Computed values

At the DFT (r2SCAN) level, MnO$_{3}$Tl (space group Pnma, no. 62) shows a ΔH$_{f}$ of -1.4 eV per atom.
At the DFT (r2SCAN) level, Ag$_{2}$Li$_{2}$Sn (space group R3m, no. 160) shows a ΔH$_{f}$ of -0.2 eV per atom.
At the r2SCAN+rVV10 level, AgCs$_{6}$SbTe (space group Imm2, no. 44) shows a ΔH$_{f}$ of -0.6 eV per atom.
At the DFT (r2SCAN) level, MnThN2 (space group P4/mmm) shows a ΔH$_{f}$ of -1.4 eV per atom.